Computed values

| compound | space group | system | functional | remark | result | expt. |
|---|---|---|---|---|---|---|
| ZnSnAs2 | P3m1 | - | GGA-PBE | doubtful | shear modulus (Hill average) 25.58 GPa; Young's modulus (Hill average) 65.55 GPa; elastic constant C11 94.29 GPa; elastic constant C12 40.25 GPa; elastic constant C13 21.02 GPa; elastic constant C33 97.68 GPa | ZnSnAs2 (I-42d): Young's modulus 97.7 GPa |
| (010)-oriented TiZrHfN₃ surface | Imm2 | 6.7 Å thick film | GGA-PBEsol | - | density of states within about 0.2 eV of the Fermi level 0.374 states/eV per atom | - |
| (11-20)-oriented MoWN₂ surface | P3m1 | 5.8 Å thick film | r²SCAN | - | ionization potential 4.05 eV | - |
| WTiCN | P3m1 | - | MACE-MPA-0 (machine-learned potential) | - | energy of formation -0.62 eV per atom | - |
| W₃NbSi₃Ge | Pmm2 | - | GGA-PBEsol | - | density of states within about 0.4 eV of the Fermi level 0.600 states/eV per atom | - |
| (001)-oriented B19 IrMo surface | - | 14.4 Å thick film | GGA-PBEsol | - | density of states within about 0.2 eV of the Fermi level 0.835 states/eV per atom | - |
| HfC | I4/mmm | neutral carbon vacancy defect, 32-atom supercell at +0.5% equibiaxial strain parallel to (001), Hf-rich growth conditions | MACE-MPA-0 (machine-learned potential) | - | defect formation energy -0.57 eV | - |
| CsI | - | (110)-oriented slab, approx. thickness 11 Å, K instead of the outermost Cs | HSEsol | - | ionization potential 6.17 eV | - |